First-principles data

Calculations on substitutional Cu on the Zn site at a perfect screw dislocation in ZnSe (F-43m, no. 216) (Burgers vector 1/2⟨110⟩, line along ⟨110⟩, lowest core structure found, one defect per 16.0 Å of line) with r²SCAN yield a nearest-neighbour distance of Cu in the bulk, charge state -1 of 2.41 Å and a net charge on the copper atom from Löwdin population analysis, for the bulk defect with total charge -1 of 0.65 e.